With a mean-field microkinetic model on r²SCAN+rVV10//rev-vdW-DF2 (worse than guessing on published processes), we obtain for thermal ALD of Al3Ti on Al-terminated Al3Ti(110) from Ti(N(CH3)2)2Cl2, then AlH3(N(CH3)3) (doses: 10 Pa for 2 s then 100 Pa for 10 s, with 5 s purges) (remark: this model missed its lab check; growth from the precursor alone may be false; the model has no sink for the precursor's carbon, so any that stays limits growth; some by-products' volatility is assumed; saturation is unsure, as dense layers rebuild the surface; the cycles deposit an excess of the co-reactant's metal, off the film's composition, with solid AlN favoured; the co-reactant alone keeps depositing its own metal) a net Al loading per cycle at T = 200 °C of 2.3e+06 atoms/nm² and a net Ti loading per cycle at T = 200 °C of 0.89 atoms/nm².
Calculations on the CpCo(CO)2/purge/Al(CH3)3/purge sequence for thermal CoAl ALD on the Al/Co-terminated CoAl(110) substrate (doses: 10 Pa for 2 s then 100 Pa for 10 s, with 5 s purges) with a mean-field microkinetic model on optB88-vdW//rev-vdW-DF2 (worse than guessing on published processes) (remark: this model missed its lab check; the model has no sink for the precursor's carbon, so any that stays limits growth; no growth of CoAl, with solid C favoured; that may be false, as this functional puts deposition too far uphill) yield a net Al loading per cycle at T = 400 °C of 0.00 atoms/nm² and a net Co loading per cycle at T = 400 °C of 0.00 atoms/nm².